DFT results

According to HSE06, a silicon-on-nitrogen antisite defect (Si_{N}) in β-Si3N4 (P6_3/m) (N sublattice position coordinated by 3 Si atoms, mean separation 1.73 Å, total spin magnetization 1 μB (charge state +2), 0 μB (charge state +1)) has a transition level above valence band (+2/+1) of 0.22 eV and a transition level below conduction band (+2/+1) of 5.55 eV.

According to RPBE on r2SCAN geometries, vacancy-assisted copper migration in Al3Sc (Pm-3m) (Al-site substitutional–vacancy pair, vacancy also on the Al site) (remark: the same calculation in r2SCAN missed its lab check) has an activation energy of diffusion at a fixed vacancy concentration of 1.07 eV.

According to r2SCAN+rVV10//rev-vdW-DF2, the reaction AlH(CH3)2Cl* + RhCl2* → AlH(CH3)Cl* + Rh(CH3)Cl2* on Al/Rh-terminated RhAl(110) (remark: the same calculation in rev-vdW-DF2 missed its lab check; a bond is so stretched that an adsorbate may be little more than its pieces; the barrier may be far too high, as the path may not begin at the reactant's lowest pose) has an activation barrier from the separately adsorbed reactants of 1.13 eV.

At the r2SCAN ΔSCF on r2SCAN+rVV10 geometries level, an N atom (bonded to 3 Si, and to Cu of the surface) of intact adsorbed trisilylamine on clean Cu(111) surface (coverage 1.14 × 10¹⁴ cm⁻²) (remark: not checked against measurements) shows a core-level N 1s binding-energy shift (relative to N bonded to 3 Si in gaseous SiH3(NSi2H6), after adding the adsorbate-free surface's work function) of -1.19 eV, an initial-state part of the N 1s shift (relative to N bonded to 3 Si in gaseous SiH3(NSi2H6), after adding the adsorbate-free surface's work function) of 1.45 eV and a final-state (screening) part of the N 1s shift (relative to N bonded to 3 Si in gaseous SiH3(NSi2H6), after adding the adsorbate-free surface's work function) of -2.64 eV.

At the r2SCAN+rVV10 level, an originally pristine α-quartz SiO2(0001) siloxane surface that has adsorbed 7.0 HCl per square nanometer (1.44 nm² surface cell) (remark: a rebuilt layer, which a real surface needn't reach) shows a highest occupied level of the slab's upper half (relative to vacuum) of -8.15 eV and a lowest unoccupied level of the slab's upper half (relative to vacuum) of -1.70 eV.

According to PBEsol on r2SCAN+rVV10 geometries, a perovskite SrTiO3/CaHfO3 (001) superlattice (1 and 1 cation planes in turn, stress-free, space group Pc, pseudocubic axes a ≤ b) (remark: not checked against measurements) has a mean Born effective charge of O along a of -2.79 e, a mean Born effective charge of O along b of -2.79 e and a mean Born effective charge of O along c of -2.85 e.

At the r2SCAN-D4//PBE0-D3(BJ) level, the gas-phase reaction CH3C(CH3)NCCH → CH3C(CH2)NCCH + H shows a reaction enthalpy at 298 K of 332.5 kJ/mol.

At the r2SCAN+rVV10 level, an m-Hf0.5Zr0.5O2 (-111) slab in vacuum (P21/c, 5 cation layers) (layer-by-layer Hf/Zr alternation, 4 O-to-NH substitution(s) per surface in a 44 Å² cell) (remark: not checked against measurements) shows a mean bond length of N bound to 4 cations (inside the film) of 2.14 Å and a mean Bader charge of N bound to 4 cations (inside the film) of -1.67 e.

At the r2SCAN level, an O atom (bonded to 1 In, 2 Ga and 1 Zn; 3.09 Å from the defect) at an O vacancy (charge 0; the missing O was bonded to 2 Ga and 1 Zn; nearest metals Ga at 1.6 Å, Ga at 1.6 Å, Zn at 2.0 Å, Zn at 3.8 Å and In at 3.8 Å) in amorphous InGaZnO4 (a-InGaZnO4) (remark: not checked against measurements; a learned potential made the glass; with the core hole its sign may differ) shows an initial-state O 1s binding-energy shift (relative to its element's mean in the defect-free film) of 0.43 eV and an initial-state O 1s binding-energy shift (relative to the same atom without the defect) of -0.09 eV.

At the ωB97M-V without VV10//ωB97X-D3(BJ) level, gaseous Se(NH2)(NEtMe) (name: amido(ethylmethylamido)selenium) shows a dipole moment of 1.25 D.

At the scalar-relativistic CCSD(T) level, an isolated neutral C–I atom pair (lowest state found, classical two-body scattering using the repulsive portion of V(R), COM collision energy) (remark: not checked against measurements) shows a momentum-transfer cross section (at 100 eV) of 3.09 Å², a momentum-transfer cross section (at 300 eV) of 1.72 Å², a momentum-transfer cross section (at 1000 eV) of 0.805 Å² and a momentum-transfer cross section (at 3000 eV) of 0.345 Å².

At the HSE06 on r2SCAN geometries level, an In atom (neighbours O at 2.12, 2.19, 2.20 and 2.33 Å; nearest metal Ga at 3.12 Å; 1.99 Å from the defect) with the most spin in its sphere at an O vacancy (charge +1; the missing O was bonded to 2 In and 1 Ga; nearest metals In at 2.0 Å, In at 3.0 Å, Ga at 3.1 Å, Ga at 3.2 Å and Ga at 3.3 Å) in amorphous indium gallium oxide with an atomic In:Ga ratio of 1:1 (remark: a learned potential made the glass; this form is never the stable one in HSE06) shows a net s spin on the atom (in its PAW sphere) of 0.268 electrons, a net p spin on the atom (in its PAW sphere) of 0.093 electrons and a net d spin on the atom (in its PAW sphere) of 0.000 electrons.

According to r2SCAN, nitrogen in an interstitial position (N_{i}) in Ni5Al3 (Cmmm) (cell chosen so that a < b) (remark: not checked against measurements) has a formation energy relative to that of N's most stable site (extreme Ni-rich limit, where a native defect costs no energy) of 0.00 eV, a formation energy relative to that of N's most stable site (extreme Al-rich limit, where a native defect costs no energy) of 0.00 eV and a formation energy relative to that of N's most stable site (chemical potentials midway between their two extremes) of 0.00 eV.

According to r2SCAN, an O atom (bonded to 1 In and 2 Ga; 3.27 Å from the defect) at interstitial H (charge -1; as a hydroxyl; nearest metals Zn at 2.5 Å, In at 2.8 Å, In at 2.8 Å, Ga at 3.0 Å and Ga at 3.1 Å) in amorphous indium gallium zinc oxide with an atomic ratio of In:Ga:Zn = 4:1:1 (remark: such values missed their lab check; a learned potential made the glass; it may ionize in a larger cell; metals trap two of the electrons, and in HSE06 such forms are almost never as stable as charge +1) has a quadrupole coupling C_Q of ¹⁷O of 5.66 MHz and a field-gradient asymmetry η of 0.39.

At the ωB97M-V//r2SCAN+rVV10 level, the reaction La(acac)* + 2 Cl* → La vacancy + LaCl2(acac)(g) at a top La atom (originally bonded to 8 Cl) on LaCl3(10-10) surface (1.96 nm² surface cell) (remark: not checked against measurements) shows a desorption energy of the etch product of 5.01 eV.

At the HSE06//r2SCAN+rVV10 level, the reaction OH(surface) + 1/2 F2(g) → F(surface) + 1/2 O2(g) + 1/2 H2(g) on hydroxylated wurtzite ZnO(0001) with 5.6 bridging OH per nm², in which 0.9 OH per nm² have been swapped for F (1.08 nm² surface cell) (remark: not checked against measurements; the polar slab has an unscreened field) shows a mean reaction energy (from zero up to this coverage) of -0.75 eV.

According to optB88-vdW//rev-vdW-DF2, Al(CH3)2Br adsorbed on Mo(321) (remark: the same calculation in rev-vdW-DF2 missed its lab check on binding energies; some starts fell apart, so it may be short-lived) has a harmonic free energy of adsorption at 10 Pa (200 °C) of -1.37 eV, a harmonic free energy of adsorption at 10 Pa (300 °C) of -1.07 eV and a harmonic free energy of adsorption at 10 Pa (400 °C) of -0.78 eV.

According to harmonic transition-state theory on r2SCAN+rVV10//rev-vdW-DF2, the dissociation of adsorbed CH4 into adsorbed CH3 and H on W(110) (remark: the same calculation in rev-vdW-DF2 missed its lab check on barriers) has a log10 of the forward rate constant in s⁻¹ (200 °C) of 5.0, a log10 of the forward rate constant in s⁻¹ (300 °C) of 6.0, a log10 of the forward rate constant in s⁻¹ (400 °C) of 6.7, a log10 of the backward rate constant in s⁻¹ (300 °C, per site at unit coverages) of -1.7 and a log10 of the reaction probability per collision from the gas (300 °C) of -5.0.

At the r2SCAN+rVV10 level, Hf0.5Zr0.5O2 (polar orthorhombic Pca2₁) doped with Y on 6.25% of the cation sublattice and charge-balanced by vacancies on 1.56% of O sites ((111) film, biaxial strain ε = -1%, one quasi-random cation arrangement in a Hf15Zr15Y2O63 cell) shows a mean Bader charge of Y of 2.23 e, a mean Bader charge of Hf of 2.73 e, a mean Bader charge of Zr of 2.69 e and a mean Bader charge of O of -1.36 e.

At the r2SCAN level, Al-terminated CsCl-type NiAl(100) with 7.6 F atoms per nm², deposited at random and annealed (ensemble average over 2 supercells, each 131 Å² in surface area) shows a mean Al-F bond length between added atoms and the substrate of 1.86 Å.

At the r2SCAN-D4//ωB97X-D3(BJ) level, dissociative ionization of gaseous MgI(NH2) into Mg(NH2) + I⁺ + 2 e⁻ by electron impact (remark: not checked against measurements) shows a thermochemical threshold energy at 0 K of 13.85 eV.

According to harmonic transition-state theory on r2SCAN+rVV10//rev-vdW-DF2, the reaction Ti(N(CH3)2)3(NH3)(Cp)* → Ti(N(CH3)2)3(Cp)* + NH3* on N/Ti-terminated TiN(100) (remark: the same calculation in rev-vdW-DF2 missed its lab check on barriers; only an estimate, as no saddle converged) has a log10 of the forward rate constant in s⁻¹ (200 °C) of 10.1, a log10 of the forward rate constant in s⁻¹ (300 °C) of 10.6, a log10 of the forward rate constant in s⁻¹ (400 °C) of 10.9 and a log10 of the backward rate constant in s⁻¹ (300 °C, per site at unit coverages) of 9.4.

At the r2SCAN level, a carbon–carbon defect pair (C_{S}–C_{S}) in 2H-MoS2 (2H polytype, experimental lattice constants, charge state -2) (remark: such values missed their lab check, which had only other elements) shows an initial-state Mo 3d binding-energy shift from the perfect crystal (mean over 2 atoms 1.8 Å from the defect's centre) of -1.28 eV, an initial-state Mo 3d binding-energy shift from the perfect crystal (one atom 1.9 Å from the defect's centre) of -1.28 eV and an initial-state S 2p binding-energy shift from the perfect crystal (mean over 11 atoms 3.5 Å from the defect's centre) of -0.93 eV.

At the ωB97M-V//PBE0-D3(BJ) level, gaseous [Ag(iPr-fmd)]2 (iPr-fmd: N,N'-diisopropylformamidinato) shows a ground-state spin multiplicity of 1.

According to RPBE ΔSCF on r2SCAN+rVV10 geometries, a Cl atom (bonded to Ta of the surface) of reacted SiHCl3 (split into Cl2HSi (on Ta) and Cl (on Ta)) on bare cubic TaN(100), distorted (coverage 0.65 per nm²) (remark: its lab check passed, but had no case like this; the thin slab distorts; the surface is metastable, as it has a lower form; the slab is probably too thin, so it may be 0.4 eV off; other products may be lower) has a core-level Cl 2p3/2 binding energy (from the Fermi level, calibrated to one measured line) of 198.50 eV.

At the r2SCAN level, Be on Al's site next to a vacancy of Al in wurtzite AlN (P63mc) (net spin 0 μB at charge 0 and 1 μB at charge -1) (remark: the spin is unsure; may be a broken-symmetry spin state; such energies were too low in their lab check) shows a vertical emission energy if radiative (electron capture at charge 0) of 3.56 eV, a vertical photoionization energy (electron release from charge -1) of 4.47 eV, a vertical emission energy if radiative (hole capture at charge -1) of 0.44 eV and a vertical photoionization energy (hole release from charge 0) of 1.35 eV.

At the r2SCAN+rVV10 level, one HF molecule in a-BN (sp²) (remark: not checked against measurements; the glass is a bond-switching model; for the intact gas, which may also react with the glass) shows a solution energy at the lowest site (from the free gas, negative if bound, median over 5 cells) of -0.66 eV and a solution energy at the lowest site with zero-point energy (from the free gas, negative if bound, median over 5 cells) of -0.60 eV.

According to HSE06, Cl_O in amorphous In-Zn oxide (In:Zn = 1:1) (remark: a learned potential made the glass; not checked against measurements; the sites that gave a value needn't be typical) has a standard deviation over sites of the reaction energy of filling the O vacancy (from ½Cl2, charge 0 when empty and +1 when filled, Fermi level at the conduction band minimum) of 0.45 eV and a standard deviation over sites of the reaction energy of filling the O vacancy (from ½Cl2, charge +2 when empty and +1 when filled, Fermi level at the conduction band minimum) of 0.57 eV.

According to r2SCAN+rVV10, tellurium-doped ZrO2 in the polar Pca2_1 phase, Te on 12.5% of cation sites (cell and ions relaxed to zero stress, single Zr28Te4O64 SQS cell, single-domain state, 1 along the long axis, 3 along P measured from the fluorite phase) (remark: not checked against measurements) has an elastic constant C44 of 87 GPa, an elastic constant C55 of 89 GPa and an elastic constant C66 of 109 GPa.

According to rev-vdW-DF2, CH3CH2CH3* dissociation to CH3CH2CH2* + H* on Ni-terminated δ-Ni2Si(100) (cell axes ordered b < a < c) has a C-H distance in the transition state (breaking bond) of 1.69 Å, a magnitude of the transition state's imaginary frequency (rigid slab) of 875 cm-1, a net Bader charge on the adsorbate in the transition state of -0.12 e and a zero-point correction to the forward barrier of -0.15 eV.

According to transition-state theory on rev-vdW-DF2//r2SCAN+rVV10, the reaction O-[C4H12NSi]* + HfCl4 → O-HfCl3* + [C4H12NSi]Cl at a full inhibitor layer of bis(dimethylamino)dimethylsilane (bound by SiMe2(NMe2)2 + H* → SiC4H12N* + C2H7N; 1.8 per nm²), less one molecule per cell, on amorphous Al2O3 with 7.2 OH per nm² (1.11 nm² cell, gas at 10 Pa) (remark: not checked against measurements; an unconfirmed saddle; one patch of a glass that a learned potential made; the slab has a lower form; with estimated vibrations) has a log10 of the rate constant of the reaction from the adsorbed state in s⁻¹ (250 °C) of -10.6.

At the LAK on r2SCAN geometries level, an O atom (neighbours Ga at 1.86 Å (which has 3 O), Ga at 1.89 Å (4 O), In at 2.20 Å (6 O); 3.07 Å from the defect) at an O vacancy (charge +1; the missing O was bonded to 4 Ga; nearest metals Ga at 1.9 Å, Ga at 2.3 Å, Ga at 2.3 Å, Ga at 2.4 Å and Ga at 3.2 Å) in amorphous indium gallium oxide with an atomic In:Ga ratio of 1:2 (remark: a learned potential made the glass; this form is never the stable one in HSE06) shows a net s spin on the atom (in its PAW sphere) of 0.004 electrons and a net p spin on the atom (in its PAW sphere) of 0.064 electrons.